Q: What does r2SCAN give for an In atom (bonded to 6 O; 2.95 Å from the defect) at interstitial H (charge -1; as a hydroxyl; nearest metals Zn at 2.4 Å, Zn at 2.5 Å, Zn at 2.5 Å, Zn at 2.6 Å and In at 3.0 Å) in a-In-Zn-O (cation ratio In:Zn = 2:1) (remark: such values missed their lab check, which had only other elements; a learned potential made the glass; it may ionize in a larger cell; metals trap two of the electrons, and in HSE06 such forms are almost never as stable as charge +1)?
A: The ¹¹⁵In quadrupole coupling C_Q (eQV_zz/h) is -260 MHz and the ηQ is 0.22.

Q: What does HSE06 on r²SCAN geometries give for an In atom (bonded to 5 O; 3.90 Å from the defect) at an O vacancy (charge +2; the missing O was bonded to 4 In; nearest metals In at 2.3 Å, In at 2.4 Å, In at 2.5 Å, In at 2.8 Å and In at 3.0 Å) in a-In-Ga-O (cation ratio In:Ga = 2:1) (remark: such values missed their lab check, which had only other elements; a learned potential made the glass)?
A: The ¹¹⁵In quadrupole coupling C_Q (eQV_zz/h) is -116 MHz.

Task: estimate the HSE06 on r²SCAN geometries result for an In atom (neighbours O at 2.08, 2.10, 2.12, 2.16 and 2.17 Å; nearest metal Ga at 3.26 Å; 1.92 Å from the defect) at an O vacancy (charge +2; the missing O was bonded to 1 In and 2 Ga; nearest metals Ga at 1.8 Å, In at 1.9 Å, Ga at 2.9 Å, Ga at 3.2 Å and In at 3.7 Å) in a-In-Ga-O (cation ratio In:Ga = 1:1) (remark: such values missed their lab check, which had only other elements; a learned potential made the glass).
Answer: ¹¹⁵In quadrupole coupling C_Q (eQV_zz/h) 340 MHz and ηQ 0.34

Q: What does r2SCAN give for an In atom (bonded to 6 O; 3.77 Å from the defect) at an O vacancy (charge 0; the missing O was bonded to 2 Ga and 1 Zn; nearest metals Ga at 1.3 Å, Zn at 1.9 Å, Ga at 2.7 Å, Zn at 2.8 Å and In at 3.4 Å) in amorphous In-Ga-Zn-O (In:Ga:Zn = 2:1:2) (remark: such values missed their lab check, which had only other elements; a learned potential made the glass; includes a lasting rearrangement of the glass)?
A: The ¹¹⁵In quadrupole coupling C_Q (eQV_zz/h) is -94 MHz and the ηQ is 0.07.

Task: estimate the HSE06 on r²SCAN geometries result for an In atom (bonded to 5 O; 3.46 Å from the defect) at an O vacancy (charge +2; the missing O was bonded to 3 In and 1 Ga; nearest metals Ga at 2.0 Å, In at 2.3 Å, In at 2.4 Å, In at 2.9 Å and In at 3.5 Å) in amorphous In-Ga-Zn oxide (In:Ga:Zn = 10:1:1) (remark: such values missed their lab check, which had only other elements; a learned potential made the glass; includes a lasting rearrangement of the glass).
Answer: ¹¹⁵In quadrupole coupling C_Q (eQV_zz/h) -222 MHz

Q: What does HSE06 on r²SCAN geometries give for an In atom (bonded to 5 O and 1 H; to 5 O without the defect; 1.88 Å from the defect) at interstitial H (charge -1; as H on metal; nearest metals In at 1.9 Å, In at 1.9 Å, In at 3.1 Å, In at 3.3 Å and Zn at 3.4 Å) in a-In-Zn-O (cation ratio In:Zn = 5:1) (remark: such values missed their lab check, which had only other elements; a learned potential made the glass; usually not the lowest form at this charge)?
A: The ¹¹⁵In quadrupole coupling C_Q (eQV_zz/h) is -208 MHz.

Task: estimate the HSE06 on r²SCAN geometries result for an In atom (bonded to 6 O; 2.74 Å from the defect) at interstitial H (charge +1; as a hydroxyl; nearest metals Ga at 2.2 Å, In at 2.6 Å, In at 2.6 Å, In at 2.7 Å and In at 2.7 Å) in a-In-Ga-O (cation ratio In:Ga = 3:1) (remark: such values missed their lab check, which had only other elements; a learned potential made the glass).
Answer: ¹¹⁵In quadrupole coupling C_Q (eQV_zz/h) 288 MHz

Q: What does LAK on r²SCAN geometries give for an In atom (bonded to 5 O; 3.35 Å from the defect) at an O vacancy (charge +2; the missing O was bonded to 1 In and 2 Zn; nearest metals Zn at 2.1 Å, Zn at 2.1 Å, In at 2.5 Å, In at 3.4 Å and Zn at 3.5 Å) in a-In-Zn-O (cation ratio In:Zn = 1:1) (remark: such values missed their lab check, which had only other elements; a learned potential made the glass)?
A: The ¹¹⁵In quadrupole coupling C_Q (eQV_zz/h) is -125 MHz.

Task: estimate the LAK on r²SCAN geometries result for an In atom (bonded to 4 O; to 5 O without the defect; 2.54 Å from the defect) at an O vacancy (charge +2; the missing O was bonded to 2 In and 2 Zn; nearest metals Zn at 2.2 Å, In at 2.5 Å, In at 2.6 Å, Zn at 2.7 Å and Zn at 3.1 Å) in a-In-Zn-O (cation ratio In:Zn = 1:2) (remark: such values missed their lab check, which had only other elements; a learned potential made the glass).
Answer: ¹¹⁵In quadrupole coupling C_Q (eQV_zz/h) 250 MHz

Q: What does LAK on r²SCAN geometries give for an In atom (bonded to 6 O; 3.77 Å from the defect) at interstitial H (charge +1; as a hydroxyl; nearest metals Ga at 2.4 Å, In at 2.6 Å, Ga at 2.7 Å, Ga at 2.7 Å and In at 3.2 Å) in amorphous In-Ga-Zn-O (In:Ga:Zn = 3:2:1) (remark: such values missed their lab check, which had only other elements; a learned potential made the glass)?
A: The ¹¹⁵In quadrupole coupling C_Q (eQV_zz/h) is -259 MHz.

Task: estimate the r2SCAN result for an In atom (bonded to 5 O and 1 H; to 5 O without the defect; 2.18 Å from the defect) at an O vacancy with one H 2.5 Å away (charge -1; as H on metal; the missing O was bonded to 3 In; the metals nearest to the vacant site are In at 1.7 Å, In at 2.0 Å, In at 2.5 Å, In at 3.3 Å and In at 4.0 Å) in amorphous In2O3 (remark: such values missed their lab check, which had only other elements; a learned potential made the glass; it may ionize in a larger cell; metals trap two of the electrons, and in HSE06 such forms are almost never as stable as charge +1).
Answer: ¹¹⁵In quadrupole coupling C_Q (eQV_zz/h) -130 MHz and ηQ 0.72

Q: What does r2SCAN give for an In atom (bonded to 5 O; 3.31 Å from the defect) at an O vacancy holding one H (charge -1; as H on metal; the missing O was bonded to 2 Ga and 1 Zn; nearest metals Ga at 1.6 Å, Zn at 1.7 Å, Ga at 1.9 Å, Ga at 2.9 Å and Zn at 3.4 Å) in amorphous In-Ga-Zn-O (In:Ga:Zn = 1:3:2) (remark: such values missed their lab check, which had only other elements; a learned potential made the glass; it may ionize in a larger cell; metals trap two of the electrons, and in HSE06 such forms are almost never as stable as charge +1)?
A: The ¹¹⁵In quadrupole coupling C_Q (eQV_zz/h) is -306 MHz and the ηQ is 0.70.

Q: What does LAK on r²SCAN geometries give for an In atom (bonded to 6 O; 3.94 Å from the defect) at an O vacancy with one H 4.2 Å away (charge -1; as H on metal; the missing O was bonded to 2 In and 2 Ga; the metals nearest to the vacant site are In at 1.6 Å, Zn at 1.8 Å, Ga at 1.9 Å, Ga at 3.1 Å and Ga at 3.6 Å) in amorphous In-Ga-Zn-O (In:Ga:Zn = 2:3:1) (remark: such values missed their lab check, which had only other elements; a learned potential made the glass; it may ionize in a larger cell; metals trap two of the electrons, and in HSE06 such forms are almost never as stable as charge +1)?
A: The ¹¹⁵In quadrupole coupling C_Q (eQV_zz/h) is 213 MHz.

Q: What does LAK on r²SCAN geometries give for an In atom (bonded to 6 O; 2.78 Å from the defect) at interstitial H (charge +1; as a hydroxyl; nearest metals Ga at 2.4 Å, Ga at 2.6 Å, Ga at 2.7 Å, In at 2.8 Å and In at 2.9 Å) in amorphous In-Ga oxide (In:Ga = 1:5) (remark: such values missed their lab check, which had only other elements; a learned potential made the glass; the sign means little, as η is near 1)?
A: The ¹¹⁵In quadrupole coupling C_Q (eQV_zz/h) is 228 MHz.

Q: What does HSE06 on r²SCAN geometries give for an In atom (bonded to 5 O; 3.58 Å from the defect) at an O vacancy (charge +2; the missing O was bonded to 4 Zn; nearest metals Zn at 1.9 Å, Zn at 2.2 Å, Zn at 2.5 Å, Zn at 2.5 Å and Zn at 3.3 Å) in amorphous In-Zn oxide (In:Zn = 1:5) (remark: such values missed their lab check, which had only other elements; a learned potential made the glass)?
A: The ¹¹⁵In quadrupole coupling C_Q (eQV_zz/h) is -177 MHz.

Q: What does LAK on r²SCAN geometries give for an In atom (bonded to 5 O; to 6 O without the defect; 2.39 Å from the defect) at an O vacancy (charge 0; the missing O was bonded to 3 In and 2 Zn; nearest metals In at 1.5 Å, In at 2.3 Å, In at 2.4 Å, Zn at 2.4 Å and Zn at 2.5 Å) in amorphous In-Ga-Zn-O (In:Ga:Zn = 4:1:1) (remark: such values missed their lab check, which had only other elements; a learned potential made the glass)?
A: The ¹¹⁵In quadrupole coupling C_Q (eQV_zz/h) is -107 MHz.